Simulation summary

compound & symmetry & case & theory & remark & result \\
\hline
HfN & Fm$\bar{3}$m & Au in an interstitial position (Au$_{i}$) & RPBE on r2SCAN geometries & not checked against measurements; it pushes an atom of N off its site & heat of solution of Au from bulk gold 9.82 eV \\
low-k organosilicate glass (SiCOH) with a 2:3 CH3:Si ratio (Si$_{27}$C$_{18}$O$_{45}$H$_{54}$ supercell) & - & one Ne atom, lowest-energy solute site in one amorphous cell, centred 2.35 Å from the nearest atom of the solute-free host, minimum solute–host separation r(Ne–H) = 2.49 Å & rev-vdW-DF2 on r2SCAN+rVV10 geometries & not checked against measurements; the glass is a bond-switching model & incorporation energy E$_{inc}$ (free-gas reference, negative means bound) -0.04 eV \\